Simulation summary

| crystal | case | method | remark | result |
|---|---|---|---|---|
| NbI5* + Si* → NbI4* + SiI* on Si-terminated NbSi2(10-12) | - | harmonic transition-state theory on RPBE//rev-vdW-DF2 | only an estimate, as no saddle converged | log10 of the forward rate constant in s⁻¹ at 200 °C, per site at unit coverages 3.9; log10 of the forward rate constant in s⁻¹ at 300 °C, per site at unit coverages 5.5; log10 of the forward rate constant in s⁻¹ at 400 °C, per site at unit coverages 6.5 |
| Ru(0001), with a quarter layer of O in hcp hollows (2×2) | reaction Ru(dmbd)(CO)3 → C9H9O3Ru* + H* (by C-H scission, on the surface's metal atoms; Ru(dmbd)(CO)3 = tricarbonyl(2,3-dimethylbutadiene)ruthenium), 1.01 nm² cell | RPBE//r2SCAN+rVV10 | r2SCAN+rVV10 missed its lab check on barriers | transition-state energy relative to the adsorbed state 1.97 eV; energy of the transition state with respect to the separated reactants 1.70 eV |